DFT results

At the PET-MAD-S 1.6 (machine-learned potential) level, Zr3AgZn2 (space group P4/mmm) (remark: without LO-TO splitting) shows a highest phonon wavenumber at q = 0 (without LO–TO splitting) of 186 cm⁻¹. At the DFT-PBEsol level, AlAs3GaIn2Sb (space group Pmm2) (remark: without LO-TO splitting) shows a highest phonon wavenumber at q = 0 (without LO–TO splitting) of 328 cm⁻¹. At the HSE12 level, NSc6Sn2 (space group Fm-3m) (remark: without LO-TO splitting) shows a highest phonon wavenumber at q = 0 (without LO–TO splitting) of 444 cm⁻¹. At the PET-MAD-S 1.6 (machine-learned potential) level, GePbS4 (space group I-4) (remark: without LO-TO splitting) shows a highest phonon wavenumber at q = 0 (without LO–TO splitting) of 384 cm⁻¹. According to DFT-r2SCAN, CGe3Sn2 (space group P3m1) (+2.4% biaxial strain in the (10-10) plane) (remark: without LO-TO splitting) has a highest phonon wavenumber at q = 0 (without LO–TO splitting) of 568 cm⁻¹. According to PET-OMat-S (machine-learned potential), CaTeO4 (calcium tellurate) (space group P2/c) (remark: without LO-TO splitting) has a highest phonon wavenumber at q = 0 (without LO–TO splitting) of 758 cm⁻¹. At the DFT-r2SCAN level, H4KNaRb2 (space group Cmmm) (remark: without LO-TO splitting) shows a highest phonon wavenumber at q = 0 (without LO–TO splitting) of 855 cm⁻¹. At the DFT-PBEsol level, NbPdTa2 (space group P4/mmm) (remark: without LO-TO splitting) shows a highest phonon wavenumber at q = 0 (without LO–TO splitting) of 226 cm⁻¹.